Calculated properties

the elementary step CCCC* → 2C2* on the Ru(0001) surface was studied in harmonic transition-state theory on rev-vdW-DF2 (remark: this method missed its lab check on barriers; the barrier may be too low, as DFT didn't follow the whole path), where its log10 of the forward rate constant in s⁻¹ (200 °C) equals -0.2, its log10 of the forward rate constant in s⁻¹ (300 °C) equals 2.0, its log10 of the forward rate constant in s⁻¹ (400 °C) equals 3.6 and its log10 of the backward rate constant in s⁻¹ (300 °C, per site at unit coverages) equals 0.4.
Within harmonic transition-state theory on r2SCAN+rVV10//rev-vdW-DF2, the elementary step SiBr₂* + * → SiBr* + Br* on Mo₃Si(110) with Si termination (remark: the same calculation in rev-vdW-DF2 missed its lab check on barriers) is found to have a log10 of the forward rate constant in s⁻¹ (200 °C) of 9.5, a log10 of the forward rate constant in s⁻¹ (300 °C) of 10.1, a log10 of the forward rate constant in s⁻¹ (400 °C) of 10.5, a log10 of the backward rate constant in s⁻¹ (300 °C, per site at unit coverages) of 8.8 and a log10 of the reaction probability per collision from the gas (300 °C) of 0.0.